LiN [I-4m2] / linear response in PBEsol / EPC constant λ: 0.28